Simulation summary

Formula  Space group  Case  Theory  Remark  Result  observed
Ta₂TiCo₉  P3̄m1  -  v2-sregTM  -  density of states within about 0.4 eV of the Fermi level 0.960 states/eV per atom  -
Au₂SnSb  R3̄m  (112̄0) biaxial strain, ε = -1.5%  PET-OMat-S (machine-learned potential)  -  volume 23.5 Å³ per atom  -
Cs₅CuAs₂  R3̄m  -  r2SCAN  -  energy of formation -0.44 eV per atom  -
L12 TiPd3  Pm-3m  -  r2SCAN+rVV10  -  mean Fermi velocity 2.311 10⁵ m/s  -
Cd₃Ga₃Bi₃SeS₂  Cm  -  SevenNet-0 (machine-learned potential)  -  volume 30.7 Å³ per atom  -
Ti3S  R-3c  -  r2SCAN+rVV10  -  density of states within about 0.2 eV of the Fermi level 0.931 states/eV per atom  -
Hf4NbMoC6  C2/m  -  r2SCAN  -  density of states within about 0.4 eV of the Fermi level 0.249 states/eV per atom; highest zone-centre vibration of the computed cell 701.0 cm⁻¹  -
GaB₄As₃PSb  P1  ε_[100] = -0.8%, uniaxial  PBEsol  without LO-TO splitting  top optical phonon 702 cm⁻¹  -
Li₄ZnN₂  R3̄m  -  LDA  -  volume 9.9 Å³ per atom  -
BaYZn4  Immm  -  MACE-MPA-0 (machine-learned potential)  doubtful: it relaxed to a cell whose proportions differ from the given one's by over 8%  bulk modulus 39 GPa  -
MnFe2Si3  Cmmm  on the lattice of MnFe2Ge3  PBEsol  -  net moment 0.75 μB per atom  -
infinite-layer LaNiO₂  -  (100) biaxial strain, ε = -2%  HSE06  -  net moment 0.24 μB per atom  -
Zr₃Zn  Pm3̄m  -  HSE06  -  density of states within about 0.2 eV of the Fermi level 0.716 states/eV per atom; shear modulus (Hill average) 49.25 GPa; Young's modulus (Hill average) 126.1 GPa; elastic constant C11 148.6 GPa; elastic constant C12 69.17 GPa; elastic constant C44 56.87 GPa  -
Hg2Sn2Bi3As  C2  -  PBEsol  -  volume 33.3 Å³ per atom  -
Mg₄ZnCdS₆  C2/m  at 20 GPa  PBEsol  -  volume 14.8 Å³ per atom  -
NaCd₂GaSe₂S₂  Fmm2  -  r2SCAN+D3(BJ)  -  energy of formation -0.94 eV per atom  -
Pd₂AuIn₄  C2/m  sheared by +4.5% between the [010] and [001] axes  mBEEF  -  density of states within about 0.2 eV of the Fermi level 0.386 states/eV per atom  -
KNbS₃  R3̄  -  r2SCAN+D3(BJ)  without LO-TO splitting  top optical phonon 408 cm⁻¹  -
CsAgO₂  C2/c  -  SevenNet-l3i5+D3(BJ) (machine-learned potential)  without LO-TO splitting  top optical phonon 571 cm⁻¹  -
CoPt  R3̄m  cell parameters taken from RhPt  PBEsol  -  calculated band gap 0.00 eV  unstrained CoPt (P4/mmm): band gap 0 eV (metallic, no gap)
Mo2CuAl5  P4/mmm  -  mBEEF  -  density of states within about 0.2 eV of the Fermi level 0.099 states/eV per atom  -
ZrPt₂S₅Se  P3m1  cell parameters taken from TiPt₂S₅Se  rVV10  -  lowest optical phonon at the zone centre (negative if imaginary) 31.49 cm⁻¹  -
TiIr₂In  I4/mmm  -  r2SCAN  -  resistivity at 300 K 11.8 μΩ cm  -
ordered SnPtSTe₂.₅Se₀.₅  Cm  -  r2SCAN  doubtful: it relaxed to a cell whose proportions differ from the given one's by over 8%  bulk modulus 26 GPa  -
trichromium silicide  Fm3̄m  -  r2SCAN  doubtful  density 6.340 g/cm³; mean distance to the nearest neighbour 2.502 Å; lattice constant a 5.778 Å; mean distance from the Cr site to its 8 nearest neighbours 2.502 Å  Cr3Si (A15, Pm-3n): density 6.5 g/cm³
Cu₂MnSnSSe₃  Cm  -  PBEsol+SOC  -  calculated band gap 0.00 eV  -
MgBePH  P3m1  -  HSEsol  without LO-TO splitting  top optical phonon 1540 cm⁻¹  -
Sc3InN4  Cmmm  +1.5% biaxial strain in the (001) plane  r2SCAN  -  lattice constant a 6.500 Å; lattice constant b 9.269 Å; lattice constant c 3.201 Å; density 5.264 g/cm³; mean distance to the nearest neighbour 2.267 Å; shortest distance from N to its first shell of neighbours 2.249 Å  -
SC16 gallium arsenide  -  -  HSE06  doubtful: it includes the strain energy of another functional's geometry  energy of formation -0.30 eV per atom  GaAs (F-43m): formation enthalpy -71 kJ/mol, or -0.368 eV/atom (298 K)
Mg₂AsN₃  Cmc2₁  -  PET-OMAD-S (machine-learned potential)  -  energy of formation -0.56 eV per atom  -
ordered Mg₀.₅Hg₀.₂₅Zn₀.₂₅Te  Pmm2  -  LDA  -  volume 31.1 Å³ per atom  -
Cs₂Al₂As₂S  C2/m  at 6 GPa  HSE06  -  lattice constant a 12.76 Å; lattice constant b 3.919 Å; lattice constant c 8.485 Å; density 4.657 g/cm³; mean distance to the nearest neighbour 2.591 Å; shortest distance from As to its first shell of neighbours 2.441 Å  -